With LDA, we obtain for the (110) facet of zinc-blende GeSi (d_slab = 4.0 Å, hydrogen termination) a CBM depth below vacuum of 2.72 eV.
With optB88-vdW, we obtain for a sheet of titanium disulphide (TiS2) (P-3m1) (layer number N = 1) a CBM depth below vacuum of 5.80 eV.
Calculations on magnesium orthogermanate (Mg2GeO4) (Imma) with PBEsol yield an a-axis length of 5.827 angstrom, a b of 11.78 angstrom and a unit-cell parameter c of 8.396 angstrom.
With PBEsol, we obtain for Ga_Ge in GeO4Si (P-42_1m) (1 of 4 replaced) an a-axis length of 4.317 angstrom, a unit-cell parameter c of 5.608 angstrom, a mean dopant–neighbour distance over the 6 closest atoms of 1.938 angstrom and a relative change in mean atomic volume of 1.034 %.
With optB86b-vdW, we obtain for a sheet of Cd2ClI3 (R-3m) (3 layers thick) a CBM depth below vacuum of 4.47 eV.
Calculations on a (100) film of strontium monosilicide (SrSi) (approximately 9 Å thick, with Sc on the outermost Sr sites) with LDA yield a calculated band-gap energy of 0.00 eV.
Calculations on Sb_Te (site 1 of 5) in Mo4S3Te5 (P3m1) (1 of 15 replaced) with rev-vdW-DF2 yield an energy of substitution of 0.75 eV.
Calculations on TaCo2Ni (R-3m) with WC yield a density of states N(E) averaged over approximately EF ± 0.4 eV of 0.854 states/eV per atom and a highest spin magnetic moment among all atomic sites of 0.000 Bohr magnetons.
Calculations on the (11-20) facet of Al2Ga3P5 (R3m) (5.8 Å thick film) with PBEsol yield a calculated band-gap energy of 0.35 eV.
With LDA, we obtain for Sb substituting for S (next to 3 W) in TaWS4 (P-6m2) (1 in 16) (remark: doubtful) a density of states N(E) averaged over approximately EF ± 0.4 eV of 0.473 states/eV per atom.
With PBE, we obtain for the (11-20) facet of Al2AsP (R3m) (5.9 Å thick film) (remark: doubtful: it includes the strain energy of another functional's geometry) an E_surf of 0.84 J m⁻².
With LDA, we obtain for Na3Pb2 (C2/m) a volume per atom of 28.6 Å^3/atom.